[r²SCAN ΔSCF on r²SCAN+rVV10 geometries] α-Al2O3 with a hydroxylated (0001) facet carrying terminal OH at 5.1 nm⁻² and bridged OH at 5.1 nm⁻², Cl atom (in BCl2; bonded to B; one of 2 alike) of reacted BCl3 (split into BCl2 (on O) and Cl (on Al)), surface coverage 0.73 nm⁻² (remark: its lab check passed, but had no case like this; other products may be lower): core-level Cl 2p3/2 binding energy (from the vacuum level of the adsorbate-free surface, calibrated to one measured line) = 204.86 eV